Computed values

At the r²SCAN level, the strontium magnesium rhenium oxide Sr4MgRe2O12 [No. 2] shows a formation energy of -2.62 eV per atom.
At the r²SCAN level, Ba4Al2Zr2O11 [P63/mmc] shows a magnetic moment of 0.00 μB per atom.
According to r²SCAN, the (210) facet of B2 RuSi has a surface energy of 2.00 J/m².
According to the DFT code (rVV10), CHA zeolite SiO2 with 1 bridging S atoms has a stiffness under even strain of 38.7 GPa, a static permittivity of 3.06 and a binding of H2O of 41.1 kJ/mol.